r2SCAN+rVV10 run on clean (100) facet of the cubic polymorph of TaN (distorted structure), Xe atom (bonded to Ta of the surface) of reacted XeF2 (split into Xe (on Ta) and 2 × F (on Ta)), adsorbed at an areal density of 0.65/nm² (remark: the thin slab distorts; the surface is metastable, as it has a lower form; other products may be lower) finished: distance from adsorbate Xe to the bonded surface Ta atom = 3.16 Å, vertical offset Δz from the highest non-H atom of the pre-adsorption surface = 2.5 Å